Si-C bond scission in Si(OSiH3)3-CH3 (low-k SiCOH cluster model) by aqueous OH⁻ in the presence of N(CH3)4⁺, associative route in 1 M pre-associated etchant with 3 extra explicit solvent waters / LC-ωPBE-D3(BJ)/SMD//B3LYP-D4 (remark: this method missed its lab check) / ΔG of the reactant complex vs. separated reactants (25 °C): 33.7 kJ/mol / G(TS1) − G(separated reactants) for Si–O formation at 25 °C: 58.5 kJ/mol / Gibbs free energy of the intermediate (adduct) relative to the separated reactants at 25 °C: 20.2 kJ/mol / Gibbs free energy of TS2 (Si–C bond cleavage with H transfer) relative to the separated reactants at 25 °C: 138.2 kJ/mol / product-complex free energy at 25 °C, referenced to the free reactants: -106.0 kJ/mol